{"formula": "antiperovskite CNi₃Zn", "case": "(310) facet, nonmagnetic calculation", "xc": "DFT (r2SCAN)", "work function [eV]": 4.89}